PET-OMAD-S (machine-learned potential) run on Pd₃CuAu₄ (Cmmm) finished: aggregate shear-wave velocity V_S = 1.618 km s⁻¹, Θ_D (elastic) = 219.2 K
SevenNet-0 (machine-learned potential) run on Si₆CSn₄Ge (P1) finished: aggregate shear-wave velocity V_S = 2.264 km s⁻¹, Θ_D (elastic) = 267.8 K
MACE-MPA-0 (machine-learned potential) run on TiV₂Nb₂Cr₂ (C2/m) finished: aggregate shear-wave velocity V_S = 2.359 km s⁻¹, Θ_D (elastic) = 324.3 K
DFT-PBEsol run on Ti₄WMn₅ (P4/mmm) finished: aggregate shear-wave velocity V_S = 3.184 km s⁻¹, Θ_D (elastic) = 453.1 K
EAM (force field) run on Fe₂Co₅NiPd₄ (Cm) finished: aggregate shear-wave velocity V_S = 2.298 km s⁻¹, Θ_D (elastic) = 331.1 K
MACE-MPA-0 (machine-learned potential) run on Fe2Co2Pd4As3P (Fmm2) finished: aggregate shear-wave velocity V_S = 2.184 km s⁻¹, Θ_D (elastic) = 307.3 K
DFT-r2SCAN run on RaBiO2I (Cmcm) finished: aggregate shear-wave velocity V_S = 1.524 km s⁻¹, Θ_D (elastic) = 168.7 K
PET-MAD-S 1.6+D3(BJ) (machine-learned potential) run on Ba3SrPt4Te4 (C2/m) finished: aggregate shear-wave velocity V_S = 1.821 km s⁻¹, Θ_D (elastic) = 199.3 K
MACE-MPA-0 (machine-learned potential) run on Ba₂Ge₂AsP₃ (C2) finished: aggregate shear-wave velocity V_S = 1.914 km s⁻¹, Θ_D (elastic) = 212.8 K
DFT-r2SCAN run on TaNb₃Ni₂Si₄ (Cm) finished: aggregate shear-wave velocity V_S = 4.121 km s⁻¹, Θ_D (elastic) = 563.5 K
DFT-r2SCAN run on Ti₃VMoC₅ (Cm) finished: aggregate shear-wave velocity V_S = 6.026 km s⁻¹, Θ_D (elastic) = 923.9 K
Stillinger-Weber (force field) run on Zn₅Hg₃Se₄Te₄ (Cm) finished: aggregate shear-wave velocity V_S = 1.882 km s⁻¹, Θ_D (elastic) = 208.4 K
PET-MAD-S 1.6 (machine-learned potential) run on Ca₃Y₃As₂PS₃ (Cm) finished: aggregate shear-wave velocity V_S = 3.357 km s⁻¹, Θ_D (elastic) = 382.7 K
MACE-MPA-0 (machine-learned potential) run on Ag₄In₄Se₅S₃ (P1) finished: aggregate shear-wave velocity V_S = 1.563 km s⁻¹, Θ_D (elastic) = 173.2 K
PET-MAD-S 1.6 (machine-learned potential) run on Nb₄Ru₈LiIn₃ (Pm3̄m) finished: aggregate shear-wave velocity V_S = 3.324 km s⁻¹, Θ_D (elastic) = 440.7 K
MACE-MPA-0 (machine-learned potential) run on Mg₄NiPtS₈ (C2/m) finished: aggregate shear-wave velocity V_S = 1.987 km s⁻¹, Θ_D (elastic) = 245.2 K
DFT-PBEsol run on SrAuZn (Pnma) finished: aggregate shear-wave velocity V_S = 1.526 km s⁻¹, Θ_D (elastic) = 179.8 K
PET-OMAD-S (machine-learned potential) run on Y₃Zn₂Ag (P3̄m1) finished: aggregate shear-wave velocity V_S = 2.093 km s⁻¹, Θ_D (elastic) = 247.7 K
PET-OMat-S (machine-learned potential) run on Zr₈MoWGe₆ (I4̄2m) finished: aggregate shear-wave velocity V_S = 2.730 km s⁻¹, Θ_D (elastic) = 343.1 K
PET-MAD-S 1.6 (machine-learned potential) run on Y₄AlS₆ (C2) finished: aggregate shear-wave velocity V_S = 3.323 km s⁻¹, Θ_D (elastic) = 388.5 K
EAM (force field) run on Ni₂Pt₂Ag₅ (Immm) finished: aggregate shear-wave velocity V_S = 1.896 km s⁻¹, Θ_D (elastic) = 257.2 K
DFT-PBEsol run on FeCo₅Al₄ (P4/mmm) finished: aggregate shear-wave velocity V_S = 4.026 km s⁻¹, Θ_D (elastic) = 595.3 K
DFT-r2SCAN run on RbAg2AuSe2 (C2/m) finished: aggregate shear-wave velocity V_S = 1.164 km s⁻¹, Θ_D (elastic) = 123.0 K
MACE-MPA-0+D3(BJ) (machine-learned potential) run on NaAgZnSnS₄ (I4̄) finished: aggregate shear-wave velocity V_S = 1.690 km s⁻¹, Θ_D (elastic) = 198.7 K